LiBiP2O7 (P1) was studied in r²SCAN, where its calculated density equals 4.61 g/cc, its formation energy with respect to competing phases equals 21 meV/atom and its cohesive energy equals 5.01 eV per atom.

orthorhombic NaCdP (Pnma) was studied in r²SCAN, where its calculated density equals 4.41 g/cc, its formation energy with respect to competing phases equals -96 meV/atom and its cohesive energy equals 2.30 eV per atom.

Within r²SCAN, tetragonal Ti₂Ni₂Sn (P4₂/mnm) is found to have a calculated density of 7.51 g/cc, a formation energy with respect to competing phases of 13 meV/atom, a cohesive energy of 4.88 eV per atom and a total DOS at the Fermi energy of 0.46 per eV per atom.

cubic antiperovskite Ca₃SbN was studied in r²SCAN, where its calculated density equals 3.74 g/cc, its formation energy with respect to competing phases equals -130 meV/atom and its cohesive energy equals 4.02 eV per atom.

orthorhombic CsCu₂NbSe₄ (Ama2) was studied in PBE, where its calculated density equals 4.73 g/cc, its formation energy with respect to competing phases equals -16 meV/atom and its cohesive energy equals 3.94 eV per atom.

tetragonal Sr₂Hg₄TlSn (P4/mmm) was studied in r²SCAN, where its calculated density equals 9.84 g/cc, its formation energy with respect to competing phases equals 43 meV/atom, its cohesive energy equals 1.78 eV per atom and its total DOS at the Fermi energy equals 0.44 per eV per atom.

hexagonal NaNbS₂ (P6₃/mmc) was studied in r²SCAN+rVV10, where its calculated density equals 4.25 g/cc, its formation energy with respect to competing phases equals 5 meV/atom and its cohesive energy equals 4.96 eV per atom.

hexagonal Li₂C₈(CO₃) (P6̄) was studied in r²SCAN+rVV10, where its calculated density equals 2.11 g/cc, its formation energy with respect to competing phases equals 39 meV/atom, its cohesive energy equals 6.64 eV per atom and its total DOS at the Fermi energy equals 0.00 per eV per atom.

orthorhombic Ti₅Be₂B₄ (Immm) was studied in r²SCAN, where its calculated density equals 3.92 g/cc, its formation energy with respect to competing phases equals 289 meV/atom, its cohesive energy equals 5.50 eV per atom and its total DOS at the Fermi energy equals 0.29 per eV per atom.

cubic CrFeAs (F4̄3m) was studied in r²SCAN, where its calculated density equals 6.67 g/cc, its formation energy with respect to competing phases equals 225 meV/atom, its cohesive energy equals 3.72 eV per atom and its total DOS at the Fermi energy equals 0.44 per eV per atom.

half-Heusler LiCaP (F-43m) was studied in r²SCAN+rVV10, where its calculated density equals 1.91 g/cc, its formation energy with respect to competing phases equals 104 meV/atom and its cohesive energy equals 3.56 eV per atom.

orthorhombic CuFeTeS (I2₁2₁2₁) was studied in r²SCAN, where its calculated density equals 5.34 g/cc and its cohesive energy equals 3.73 eV per atom.

Within r²SCAN, hexagonal Co₃Zn (P6₃/mmc) is found to have a calculated density of 8.83 g/cc, a formation energy with respect to competing phases of 73 meV/atom, a cohesive energy of 3.86 eV per atom and a total DOS at the Fermi energy of 0.88 per eV per atom.

LuAgSi (P-62m) was studied in r²SCAN, where its calculated density equals 9.12 g/cc, its formation energy with respect to competing phases equals -24 meV/atom, its cohesive energy equals 4.55 eV per atom and its total DOS at the Fermi energy equals 0.13 per eV per atom.

Within r²SCAN, hexagonal CaAuSb (P6₃mc) is found to have a calculated density of 7.92 g/cc, a formation energy with respect to competing phases of -104 meV/atom and a total DOS at the Fermi energy of 0.02 per eV per atom.

triclinic Na₅BiO₄ (P1̄) was studied in r²SCAN, where its calculated density equals 4.18 g/cc, its formation energy with respect to competing phases equals 106 meV/atom and its cohesive energy equals 3.30 eV per atom.